TiAuAl in Immm
functional: BEEF-vdW
density of states N(E) averaged over approximately E_F ± 0.2 eV: 0.901 states/eV per atom
ΔE (vs. F-43m phase): -97.40 meV atom⁻¹

TiTaMo2O6 in R3
functional: r2SCAN
density of states N(E) averaged over approximately E_F ± 0.2 eV: 0.718 states/eV per atom

Ag3Cu in P4/mmm
functional: PBEsol
density of states N(E) averaged over approximately E_F ± 0.2 eV: 0.267 states/eV per atom
average electron speed at the Fermi level: 11.75 10⁵ m/s
intraband plasma frequency ω_p (isotropic average): 8.597 eV
intraband plasma energy for polarisation parallel to the basal plane: 8.733 eV
c-axis unscreened plasma energy: 8.317 eV
direction-averaged resistivity scaling figure of merit (ρ_0λ): 8.465 10⁻¹⁶ Ω m²

Sn2GeSi in P-6m2
functional: PBEsol+D3(BJ)
density of states N(E) averaged over approximately E_F ± 0.2 eV: 0.034 states/eV per atom